Calculated properties

## double perovskite IrLuSr$_2$O$_6$
HSE06 results
largest absolute integrated magnetization in any Ir atomic sphere: 0.94 μ_B
largest absolute integrated magnetization in any O atomic sphere: 0.11 μ_B

## ordered Mg$_3$In$_{0.75}$Al$_{0.25}$ (space group P4/mmm)
r2SCAN results
lightness (L*): 93
a* coordinate in CIELAB color space: 1
CIELAB b*: -1
chroma C*: 2

## CaYCuTe3 (space group Cmcm)
HSE06 results
calculated smallest direct gap: 1.48 eV
calculated SOC-corrected band gap: 0.92 eV
calculated smallest direct gap including spin–orbit coupling (SOC): 1.25 eV

## Cs$_2$PuO$_4$H$_2$ (space group P-1)
HSE06 results
calculated smallest direct gap: 2.98 eV